First-principles data

Calculations on the H⁻ + BH2(OH2)⁺ ion-pair channel of gas-phase BH3(OH2) under electron impact with CCSD(T)//ωB97X-D3(BJ) (remark: not checked against measurements) yield a 0 K thermochemical threshold energy of 9.25 eV.

Calculations on the gas-phase dissociative ionization e⁻ + Zn(OtBu)2 → Zn(OtBu) + OtBu⁺ (rearranged) + 2 e⁻ with ωB97M-V//ωB97X-D3(BJ) (remark: not checked against measurements) yield a 0 K thermochemical threshold energy of 9.53 eV.

With ωB97M-V//ωB97X-D3(BJ), we obtain for the gas-phase ion-pair formation e⁻ + AlMe(SiH3) → Al(SiH3)⁺ + CH3⁻ + e⁻ (remark: not checked against measurements) a 0 K thermochemical threshold energy of 9.26 eV.

With CCSD(T)//ωB97X-D3(BJ), we obtain for the gas-phase dissociative electron attachment e⁻ + GaMe2(nPr) → GaMe2⁻ + nPr (remark: not checked against measurements) a 0 K thermochemical threshold energy of 2.08 eV.

Calculations on dissociative ionization of gaseous HOCO by electron impact to give CO + OH⁺ + 2 e⁻ (parent molecule: hydroxyformyl radical) with ωB97M-V//ωB97X-D3(BJ) (remark: not checked against measurements) yield a 0 K thermochemical threshold energy of 13.99 eV.

Calculations on the gas-phase dissociative ionization e⁻ + AlH(NEtMe2) → AlH⁺ + NEtMe2 + 2 e⁻ with r²SCAN-D4//ωB97X-D3(BJ) (remark: not checked against measurements) yield a 0 K thermochemical threshold energy of 8.81 eV.

Calculations on the gas-phase dissociative electron attachment e⁻ + AlH2Ph → AlH2 + Ph⁻ with PBE0-D3(BJ)//ωB97X-D3(BJ) (remark: not checked against measurements) yield a 0 K thermochemical threshold energy of 2.88 eV.

Calculations on the gas-phase dissociative ionization e⁻ + GeH3(NCO) → GeH3⁺ + NCO + 2 e⁻ with CCSD(T)//ωB97X-D3(BJ) (remark: not checked against measurements) yield a 0 K thermochemical threshold energy of 12.18 eV.

With ωB97M-V//ωB97X-D3(BJ), we obtain for the H⁻ + GaF⁺ ion-pair channel of gas-phase GaHF under electron impact (remark: not checked against measurements) a 0 K thermochemical threshold energy of 10.64 eV.

With CCSD(T)//ωB97X-D3(BJ), we obtain for the gas-phase ion-pair formation e⁻ + IrO2Cl2 → IrO2Cl⁺ + Cl⁻ + e⁻ (remark: not checked against measurements; some of this molecule's thresholds have a large triples correction) a 0 K thermochemical threshold energy of 8.00 eV.

Calculations on electron-impact cracking of SnF(OH)3 gas to Sn(OH)3⁺ + F + 2e⁻ with r²SCAN-D4//ωB97X-D3(BJ) (remark: not checked against measurements) yield a 0 K thermochemical threshold energy of 12.86 eV.

Calculations on the gas-phase ion-pair formation e⁻ + Mo(EtCp)(CO)(NO) → Mo(EtCp)(CO)⁺ + NO⁻ + e⁻ with ωB97M-V//ωB97X-D3(BJ) (remark: not checked against measurements) yield a 0 K thermochemical threshold energy of 9.07 eV.